| Formula | Space group | Method | Remark | Result |
|---|---|---|---|---|
| Nb3LaSr3O12 | R3 | r²SCAN | - | electronic part of the relative permittivity (ε_el) 4.52; ionic contribution to the dielectric constant 46.9; real part of the refractive index 2.13; linear birefringence 0.184; reflectance in the transparent region below the gap 0.130; clamped-ion polarisability 32.7 Å³ per formula unit |
| Ag5CuF8 | I-4 | HSE | - | electronic part of the relative permittivity (ε_el) 4.02; real part of the refractive index 2.01; linear birefringence 0.324; reflectance in the transparent region below the gap 0.112; clamped-ion polarisability 21.9 Å³ per formula unit |
| PtCa2N2 | I4/mmm | HSE | - | electronic part of the relative permittivity (ε_el) 8.64; real part of the refractive index 2.94; linear birefringence 0.747; reflectance in the transparent region below the gap 0.242; clamped-ion polarisability 13.8 Å³ per formula unit |
| C4H6O6Zn | P2_1/c | r2SCAN and r2SCAN+rVV10 | - | electronic part of the relative permittivity (ε_el) 2.84; ionic contribution to the dielectric constant 3.47; real part of the refractive index 1.69; linear birefringence 0.176; reflectance in the transparent region below the gap 0.065; clamped-ion polarisability 13.4 Å³ per formula unit |
| MnPSe3 | R-3 | r2SCAN+rVV10 and PBEsol+U | - | electronic part of the relative permittivity (ε_el) 8.05; ionic contribution to the dielectric constant 3.35; real part of the refractive index 2.84; linear birefringence 0.673; reflectance in the transparent region below the gap 0.229; clamped-ion polarisability 19.6 Å³ per formula unit |
| HgAg2GeSe2S2 | C2 | r2SCAN and r2SCAN+rVV10 | - | electronic part of the relative permittivity (ε_el) 8.83; ionic contribution to the dielectric constant 6.18; real part of the refractive index 2.97; linear birefringence 0.113; reflectance in the transparent region below the gap 0.246; clamped-ion polarisability 33.1 Å³ per formula unit |
| AlIn7As8 | F-43m | r2SCAN and r2SCAN+rVV10 | - | electronic part of the relative permittivity (ε_el) 12.0; ionic contribution to the dielectric constant 2.74; real part of the refractive index 3.46; linear birefringence 0.000; reflectance in the transparent region below the gap 0.304; clamped-ion polarisability 82.1 Å³ per formula unit |
| BaThBr6 | Pmma | HSE | - | electronic part of the relative permittivity (ε_el) 4.01; real part of the refractive index 2.00; linear birefringence 0.120; reflectance in the transparent region below the gap 0.112; clamped-ion polarisability 29.7 Å³ per formula unit |
| FeOCl-type ZrNI | - | r2SCAN and r2SCAN+rVV10 | - | electronic part of the relative permittivity (ε_el) 5.96; ionic contribution to the dielectric constant 9.60; real part of the refractive index 2.44; linear birefringence 0.486; reflectance in the transparent region below the gap 0.175; clamped-ion polarisability 10.8 Å³ per formula unit |
| IrY2O6 | P2_1/c | HSE | - | electronic part of the relative permittivity (ε_el) 5.13; real part of the refractive index 2.26; linear birefringence 0.068; reflectance in the transparent region below the gap 0.150; clamped-ion polarisability 16.2 Å³ per formula unit |
| Sr4OI6 | P6_3mc | HSE | - | electronic part of the relative permittivity (ε_el) 3.88; real part of the refractive index 1.97; linear birefringence 0.001; reflectance in the transparent region below the gap 0.107; clamped-ion polarisability 44.7 Å³ per formula unit |
| TeSeO4 | Cc | r²SCAN | - | electronic part of the relative permittivity (ε_el) 4.34; real part of the refractive index 2.08; linear birefringence 0.436; reflectance in the transparent region below the gap 0.123; clamped-ion polarisability 11.9 Å³ per formula unit; max. polar LO freq. 843 1/cm |
| MnRbF4 | P2_1/c | r2SCAN+U and HSE06 | - | electronic part of the relative permittivity (ε_el) 2.30; ionic contribution to the dielectric constant 4.15; real part of the refractive index 1.52; linear birefringence 0.020; reflectance in the transparent region below the gap 0.042; clamped-ion polarisability 6.64 Å³ per formula unit |
| Sr4AsNTe | Cmcm | r2SCAN and r2SCAN+rVV10 | has imaginary modes | electronic part of the relative permittivity (ε_el) 6.79; real part of the refractive index 2.61; linear birefringence 0.085; reflectance in the transparent region below the gap 0.198; clamped-ion polarisability 32.4 Å³ per formula unit; max. polar LO freq. 410 1/cm |
| CoZnF5 | C2/c | r2SCAN+U and HSE06 | - | electronic part of the relative permittivity (ε_el) 2.58; ionic contribution to the dielectric constant 9.32; real part of the refractive index 1.61; linear birefringence 0.127; reflectance in the transparent region below the gap 0.054; clamped-ion polarisability 6.98 Å³ per formula unit |
| Al4Sr9Ba3O16F4 | P422 | r²SCAN | - | electronic part of the relative permittivity (ε_el) 3.28; ionic contribution to the dielectric constant 11.4; real part of the refractive index 1.81; linear birefringence 0.019; reflectance in the transparent region below the gap 0.083; clamped-ion polarisability 54.3 Å³ per formula unit |
| BaSrO4 | C2/m | HSE | - | electronic part of the relative permittivity (ε_el) 3.11; real part of the refractive index 1.76; linear birefringence 0.100; reflectance in the transparent region below the gap 0.076; clamped-ion polarisability 9.21 Å³ per formula unit |
| Fe3B2O6 | Pnnm | HSE | - | electronic part of the relative permittivity (ε_el) 3.50; real part of the refractive index 1.87; linear birefringence 0.064; reflectance in the transparent region below the gap 0.092; clamped-ion polarisability 11.9 Å³ per formula unit |
| ScPSe3S | P-1 | HSE | - | electronic part of the relative permittivity (ε_el) 6.11; real part of the refractive index 2.47; linear birefringence 0.485; reflectance in the transparent region below the gap 0.180; clamped-ion polarisability 22.3 Å³ per formula unit |
| ZnNa2SiO4 | Pna2_1 | r²SCAN | - | electronic part of the relative permittivity (ε_el) 2.63; ionic contribution to the dielectric constant 4.84; real part of the refractive index 1.62; linear birefringence 0.017; reflectance in the transparent region below the gap 0.056; clamped-ion polarisability 8.42 Å³ per formula unit |
| C16H20CuN4O6 | P-1 | r2SCAN+rVV10 and HSE06 | has imaginary modes | electronic part of the relative permittivity (ε_el) 2.77; real part of the refractive index 1.66; linear birefringence 0.314; reflectance in the transparent region below the gap 0.062; clamped-ion polarisability 37.0 Å³ per formula unit; max. polar LO freq. 3770 1/cm |
| TiP2S6 | R3 | r2SCAN and r2SCAN+rVV10 | - | electronic part of the relative permittivity (ε_el) 7.48; ionic contribution to the dielectric constant 4.59; real part of the refractive index 2.73; linear birefringence 0.639; reflectance in the transparent region below the gap 0.216; clamped-ion polarisability 32.4 Å³ per formula unit |
| Nb4Sr5O15 | P-3m1 | r²SCAN | has imaginary modes | electronic part of the relative permittivity (ε_el) 4.50; real part of the refractive index 2.12; linear birefringence 0.119; reflectance in the transparent region below the gap 0.129; clamped-ion polarisability 41.1 Å³ per formula unit; max. polar LO freq. 877 1/cm |
| CsLi2(OH)3 | P21/m | r²SCAN | - | electronic part of the relative permittivity (ε_el) 2.55; ionic contribution to the dielectric constant 5.37; real part of the refractive index 1.60; linear birefringence 0.009; reflectance in the transparent region below the gap 0.053; clamped-ion polarisability 8.31 Å³ per formula unit |